DFT results

low-density a-InGaZnO4 model with ρ = 4.75 g·cm⁻³, O atom (neighbours Ga at 1.82 Å (which has 4 O), In at 2.08 Å (5 O), In at 2.18 Å (5 O)), defect-free, quenched sample 1
functional: r²SCAN
remark: not checked against measurements; a learned potential made the glass
initial-state oxygen 1s core-electron binding energy minus its mean value in the film without defects: 0.18 eV